1. KC$_{2}$O$_{2}$N$_{5}$ in P2$_{1}$/c: HSE calculated least direct gap 3.89 eV